Calculated properties

At the r2SCAN+rVV10 level, YScSb₂ (space group P4/mmm) shows a first-neighbor distance r(Sc–Sb) of 3.02 Å and a first-neighbor distance r(Y–Sb) of 3.02 Å.
At the r2SCAN+rVV10 level, Cs3CuCl5 (space group Ibam) shows a first-neighbor distance r(Cu–Cl) of 2.24 Å and a first-neighbor distance r(Cs–Cl) of 3.33 Å.
At the DFT (r2SCAN) level, LaScZn (space group P4/nmm) shows a first-neighbor distance r(Sc–Zn) of 2.78 Å and a first-neighbor distance r(La–Zn) of 2.95 Å.
According to DFT (r2SCAN), BaBi₂Ta₂O₉ (space group I4/mmm) has a first-neighbor distance r(Ta–O) of 1.87 Å, a first-neighbor distance r(Bi–O) of 2.31 Å and a first-neighbor distance r(Ba–O) of 2.78 Å.
According to r2SCAN+U, Cu₃Cr(PO₄)₄ (space group Pm) has a first-neighbor distance r(P–O) of 1.50 Å, a first-neighbor distance r(Cu–O) of 1.83 Å and a first-neighbor distance r(Cr–O) of 1.89 Å.
According to r2SCAN+U, Ba₃YFe₂O₈ (space group P3̄m1) has a first-neighbor distance r(Fe–O) of 1.78 Å, a first-neighbor distance r(Y–O) of 2.23 Å and a first-neighbor distance r(Ba–O) of 2.42 Å.
According to DFT (r2SCAN), BaPtAl₄ (space group Pmma) has a first-neighbor distance r(Pt–Al) of 2.38 Å and a first-neighbor distance r(Ba–Pt) of 3.39 Å.
According to DFT (r2SCAN), CaAu₂ (space group P6₃/mmc) has a smallest gold–gold separation d_min of 2.73 Å and a first-neighbor distance r(Ca–Au) of 3.14 Å.
At the r2SCAN+rVV10 level, Ba₄Bi₂N (space group I4/mmm) shows a first-neighbor distance r(Ba–N) of 2.65 Å and a first-neighbor distance r(Ba–Bi) of 3.59 Å.
According to r2SCAN+rVV10, FrK₅Br₆ (space group C2/m) has a first-neighbor distance r(K–Br) of 3.17 Å and a first-neighbor distance r(Fr–Br) of 3.54 Å.
At the DFT (r2SCAN) level, Y4Pt3Si (space group Pmm2) shows a first-neighbor distance r(Pt–Si) of 2.66 Å, a smallest platinum–platinum separation d_min of 2.82 Å and a first-neighbor distance r(Y–Pt) of 2.91 Å.
According to r2SCAN+rVV10, N3H13S2O8 (space group C2/c) has a first-neighbor distance r(N–H) of 1.02 Å, a first-neighbor distance r(H–O) of 1.21 Å and a first-neighbor distance r(S–O) of 1.46 Å.
At the DFT (r2SCAN) level, ordered RuSb₁.₅As₀.₅ (space group Pm) shows a first-neighbor distance r(Ru–As) of 2.51 Å and a first-neighbor distance r(Ru–Sb) of 2.61 Å.
At the DFT (r2SCAN) level, Ni3AuZn2 (space group P4/mmm) shows a first-neighbor distance r(Ni–Zn) of 2.44 Å and a first-neighbor distance r(Ni–Au) of 2.67 Å.
At the DFT (r2SCAN) level, Ca₃Mg₂Ga₄ (space group C2/m) shows a smallest gallium–gallium separation d_min of 2.59 Å, a first-neighbor distance r(Mg–Ga) of 2.71 Å and a first-neighbor distance r(Ca–Ga) of 3.09 Å.
According to DFT (r2SCAN), Hf₃SiC (space group Cmcm) has a first-neighbor distance r(Hf–C) of 2.26 Å and a first-neighbor distance r(Hf–Si) of 2.72 Å.
At the DFT (r2SCAN) level, Tl₂PdCr₂S₆ (space group C2/m) shows a first-neighbor distance r(Cr–S) of 2.41 Å, a first-neighbor distance r(Pd–S) of 2.41 Å and a first-neighbor distance r(Tl–S) of 3.14 Å.
According to DFT (r2SCAN), WCr₄Ru (space group F4̄3m) has a smallest chromium–chromium separation d_min of 2.33 Å, a first-neighbor distance r(W–Cr) of 2.77 Å and a first-neighbor distance r(Cr–Ru) of 2.78 Å.
According to DFT (r2SCAN), Mg₄AgGa₃ (space group Pmma) has a first-neighbor distance r(Mg–Ga) of 2.87 Å and a first-neighbor distance r(Mg–Ag) of 2.90 Å.
At the r2SCAN+U level, Fr2LiCeI6 (space group Fm-3m) shows a first-neighbor distance r(Li–I) of 2.99 Å, a first-neighbor distance r(Ce–I) of 3.13 Å and a first-neighbor distance r(Fr–I) of 4.33 Å.
At the DFT (r2SCAN) level, Ag₆HfF₁₂ (space group R3̄) shows a first-neighbor distance r(Hf–F) of 2.00 Å and a first-neighbor distance r(Ag–F) of 2.20 Å.
According to DFT (r2SCAN), Fe2IrGe (space group F-43m) has a smallest iron–iron separation d_min of 2.56 Å, a first-neighbor distance r(Fe–Ge) of 2.56 Å and a first-neighbor distance r(Fe–Ir) of 2.56 Å.
At the DFT (r2SCAN) level, Rb2Mg3NpF12 (space group R-3m) shows a first-neighbor distance r(Mg–F) of 1.95 Å, a first-neighbor distance r(Np–F) of 2.27 Å and a first-neighbor distance r(Rb–F) of 2.73 Å.
At the r2SCAN+rVV10 level, RbTiSeS₂ (space group P1̄) shows a first-neighbor distance r(Ti–S) of 2.26 Å, a smallest selenium–selenium separation d_min of 2.40 Å and a first-neighbor distance r(Rb–S) of 3.33 Å.